DFT results

We ran DFT (r2SCAN) on a Ti3CSb(010) slab [Cmcm] and found that its γ_surf is 1.4 J/m².

We ran DFT (r2SCAN) on a (001)-oriented surface of zirconium titanium germanide (Zr2Ti3Ge4) [Pnma] and found that its γ_surf is 2.0 J/m².

When a (111)-oriented surface of scandium indium sulfide (Sc2InS4) [Fd-3m] is calculated with DFT (r2SCAN), the γ_surf is 0.5 J/m².

When a (010)-oriented surface of zinc technetium oxide (Zn15TcO16) [Cm] is calculated with DFT (r2SCAN), the γ_surf is 1.1 J/m².